{"compound": "bare W(110) versus amorphous Si3N4 with 4.3 NH2 and 4.3 NH per nm²", "system": "initial uptake of MoCl5 after the inhibitor 1,3-diisopropylimidazol-2-ylidene (100 Pa; a layer with a one-molecule gap in each cell wherever it stays), precursor at 10 Pa", "method": "transition-state theory on rev-vdW-DF2//r²SCAN+rVV10 (no better than guessing on published processes)", "remark": "this method missed its lab check on sticking probabilities; first steps on ideal surfaces, not a film's selectivity; one patch of a glass that a learned potential made; the limits are for a further step that takes 1 s or no time; the slab has a lower form; this approach missed its lab check on selectivity; uptake on Si3N4 may be too high; uptake on W(110) is rough", "minimum log10 ratio of the uptake rate on W(110) to that on Si₃N₄ at 550 °C": 0.4, "log10(uptake rate on W(110) / uptake rate on Si₃N₄) at 550 °C, upper limit": 1.4}